compound, space group, functional, volume per atom [Å^3/atom]
orthorhombic NbW2C2N, "Amm2, No. 38", PET-OMAD-S (machine-learned potential), 10